Computed values

When a B substitutional on Si in zinc-blende silicon carbide (3C polytype, charge 0, spin 1/2, about C3v symmetry, nucleus: C with 1 B at 1.65 Å and 3 Si at 1.91 Å, 3.12 Å from the atom with the most spin, mean of 3 alike) is calculated with HSE06, the isotropic ¹³C hyperfine coupling constant is 8.48 MHz, the anisotropic ¹³C HFC A_aniso (A∥ = A_iso + 2A_aniso) is 3.78 MHz, the Voronoi spin population of the atom is 0.033 electrons, the s-orbital spin population in the atom's PAW sphere is 0.002 electrons and the p-orbital spin population in the atom's PAW sphere is 0.019 electrons.